According to PBEsol with the coupling to phonons, ThPt [Cmcm] has an electronic specific heat coefficient γ of 4.21 mJ/(mol K²). At the isotropic Eliashberg theory in r2SCAN level, Li2TlIn [Fm-3m] shows an isotropic Eliashberg T$_{c}$ (r2SCAN) of 2.9 K. According to r2SCAN+rVV10, Ba2ZnTeO6 [R-3m] has an atomic volume of 13.9 Å³ per atom. At the HSE06 level, Sb$_{2}$Se$_{3}$ [P$\bar{3}$m1] shows a calculated bandgap of 0.75 eV. When Sb2Se3 (orthorhombic, Pnma) is measured, the band gap is 1.2 eV (0 K, approximate). According to r2SCAN's bands fitted to HSE06's (with spin-orbit coupling), sulvanite Cu$_{3}$NbS$_{4}$ (temperature: 600, bands: hse06, doping: 21) has an E$_{g}$ used (HSE06+SOC, < 0 for band overlap) of 2.59 eV. At the r2SCAN+rVV10 level, Cs2AgBiI6 [I4/m] shows a frequency of the lowest-lying optic mode at the zone centre of 24 cm⁻¹ and a highest Γ-point phonon frequency including LO–TO splitting of 140 cm⁻¹. At the r2SCAN+rVV10 level, VO [Pmmn] shows a m*$_{DOS}$,e of 1.94 m_e, an electron effective mass in the lightest direction of 0.50 m_e, a maximum directional electron effective mass of 1.97 m_e, an energy separation to the next conduction band at the CBM of 0.03 eV, a hole density-of-states effective mass of 10.06 m_e and a minimum eigenvalue of the hole effective-mass tensor of 1.86 m_e. According to r2SCAN+rVV10, K$_{2}$OsO$_{2}$(OH)$_{4}$ [I4/mmm] has a calculated bandgap of 0.41 eV.